Simulation summary

When TeSeO4 (C2221) is calculated with HSE06 hybrid DFT (remark: doubtful: it includes the strain energy of another functional's geometry), the E_mix (ref. TeO2 and SeO2, both P41212) is 11.75 meV per atom. When Te3SeO8 (C2) is calculated with HSE06 hybrid DFT (remark: doubtful: it includes the strain energy of another functional's geometry), the E_mix (ref. TeO2 and SeO2, both P41212) is 0.479 meV per atom.